Computed values

hexagonal ordered W0.25Mo0.75Se2 (space group P-6m2, hexagonal)
functional: r2SCAN+D3(BJ)-ATM
theoretical max. energy gap near EF: 1.032 eV
theoretical E_LUMO − E_HOMO: 1.032 eV

cubic HgTe (110) (space group F-43m, cubic), 4.6 Å thin film
functional: DFT-HSE06
VBM depth below vacuum: 5.39 eV
measured: HgTe (F-43m): ionisation energy = 5.5 eV (photoelectric threshold)

cubic Ge3N4 (space group I-43d, cubic), neutral interstitial fluorine, supercell size: 28 atoms, reference: pure elements
functional: DFT-PBEsol
ΔEf: 1.06 eV

monoclinic MgZn2O3 (space group Cm, monoclinic)
functional: DFT-r2SCAN
remark: doubtful: it includes the strain energy of another functional's geometry
formation energy from the elements: -2.08 eV atom⁻¹

Al4GeO8 (space group C2/m), (001) surface, 7.6 Å film
functional: PBE0@PBE
theoretical electronic band gap: 4.40 eV

wurtzite CdSe (space group P63mc), neutral F interstitial, 36-atom cell, Cd-rich
functional: SevenNet-0+D3(BJ) (machine-learned potential)
ΔEf: -2.13 eV

In6Ga6AsP2Sb9 (space group P1)
functional: DFT-r2SCAN
density: 5.444 g/cc
avg. NN distance rNN: 2.574 Å
a-axis lattice constant: 8.766 Å
lattice constant b: 9.792 Å
c-axis lattice parameter: 9.793 Å
avg. distance from As to its 4 NNs: 2.622 Å

perovskite KMgF3, copper substitutional on magnesium, 12.5% Cu substitution
functional: DFT-r2SCAN
theoretical max. energy gap near EF: 5.064 eV
theoretical E_LUMO − E_HOMO: 0.000 eV

ScInGa2O6 (space group P-3m1), (10-10) surface, 8.6 Å film
functional: DFT-PBEsol
VBM depth below vacuum: 6.38 eV

RhCuAl4 (space group I422), (100) surface, 8.9 Å film
functional: DFT-PBE
WF: 4.26 eV

Ti4C3N (space group Pm-3m), V substituting for Ti (next to 4 C and 2 N), 1 in 16
functional: DFT-PBEsol
DOS within ~0.4 eV of EF: 0.275 states/eV per atom

HgTeWO6 (space group P-421m)
functional: PET-OMAD-S (machine-learned potential)
remark: without LO-TO splitting
highest Γ-point phonon frequency: 938 cm^-1

rhombohedral W6Cr7 (10-11) (space group R-3m, rhombohedral), 8.2 Å thin film
functional: DFT-PBE
remark: doubtful
DOS within ~0.2 eV of EF: 1.175 states/eV per atom

monoclinic ordered ZnSe0.25Te0.125S0.625 (space group Pm, monoclinic)
functional: Stillinger-Weber (force field)
volume per atom: 21.8 A^3/atom

ilmenite-type MgSnO3 (0001), 4.8 Å thin film
functional: BLYP+D3(BJ)
VBM depth below vacuum: 5.21 eV

monoclinic ordered GeS0.5Te0.5 (space group Cm, monoclinic), neutral interstitial germanium, supercell size: 36 atoms, reference: pure elements
functional: DFT-PBEsol
remark: doubtful: it includes the strain energy of another functional's geometry
ΔEf: 0.77 eV

cubic MnS2 (001) (space group Pa-3, cubic), 10.9 Å thin film
functional: DFT-PBEsol
surface formation energy: 1.19 J/m^2

PtAgCuZn (space group Pmm2)
functional: DFT-r2SCAN
DOS within ~0.2 eV of EF: 0.277 states/eV per atom
average Fermi velocity: 9.161 10⁵ m/s

rhombohedral ordered Mg0.5Zn0.5O (space group R-3m, rhombohedral), copper substitutional on zinc, biaxial ε∥ = +1% in (0001) ({111} in cubic indices), 1/7 substitution
functional: DFT-PBE
a-axis lattice constant: 3.072 Å
c-axis lattice parameter: 14.70 Å
average of the 6 shortest interatomic distances from the doping site: 2.181 Å
volume change per atom: -0.187 %

trigonal Ta2N (space group P-31m, trigonal), neutral interstitial tantalum, supercell of 27 atoms, under nitrogen-rich conditions
functional: PET-MAD-S 1.6 (machine-learned potential)
remark: doubtful
ΔEf: 9.90 eV

NiCu (space group P4/nmm)
functional: DFT-PBEsol
DOS within ~0.4 eV of EF: 0.956 states/eV per atom
spin polarization near EF: -39.02 %
maximum local spin moment: 0.395 μ_B

SnSiO4 (space group C2221), Sb substituting for Sn, 1 in 4
functional: DFT-HSE06
theoretical max. energy gap near EF: 1.857 eV
theoretical E_LUMO − E_HOMO: 1.852 eV
net spin magnetization integrated over the cell: 1 μ_B
maximum local spin moment: 0.238 μ_B

rhombohedral ordered Sn0.5Ge0.5S0.5Te0.5 (11-20) (space group R3m, rhombohedral), 8.3 Å thin film
functional: DFT-PBEsol
conduction band minimum below the vacuum level: 4.06 eV

ZrTiO4 (space group I-4m2), (100) surface, 5.8 Å film
functional: DFT-PBEsol
VBM depth below vacuum: 6.66 eV

W3TeSe5, sheet
functional: DFT-r2SCAN
remark: doubtful
conduction band minimum below the vacuum level: 3.49 eV

B2 ScAg (space group Pm-3m, cubic), neutral missing scandium atom, periodic cell with 32 atoms
functional: DFT-PBE
DOS within ~0.4 eV of EF: 0.965 states/eV per atom

orthorhombic Ni2GaBi (010) (space group Pmc21, orthorhombic), 12.0 Å thin film
functional: SevenNet-l3i5 (machine-learned potential)
surface formation energy: 0.58 J/m^2

orthorhombic ordered Hf0.5Ti0.5TaO4 (space group Cmm2, orthorhombic)
functional: DFT-PBE
density: 8.242 g/cc
avg. NN distance rNN: 2.020 Å
a-axis lattice constant: 6.802 Å
lattice constant b: 6.813 Å
c-axis lattice parameter: 6.228 Å
avg. distance from Ta to its 6 NNs: 2.024 Å

rhombohedral ordered Mg0.8Zn0.2O (space group R-3m, rhombohedral), neutral missing zinc atom, periodic cell with 40 atoms
functional: DFT-PBEsol
remark: doubtful
theoretical max. energy gap near EF: 3.675 eV

monoclinic Sn2GeSe6 (space group C2/m, monoclinic)
functional: SCAN
directionally averaged hole effective mass (harmonic mean): 0.423 m_e

Pb2Si3Ge5 (space group Imm2)
functional: DFT-PBEsol
DOS within ~0.4 eV of EF: 0.110 states/eV per atom

4H-Cu, neutral interstitial boron, periodic cell with 36 atoms
functional: rSCAN
DOS within ~0.4 eV of EF: 0.296 states/eV per atom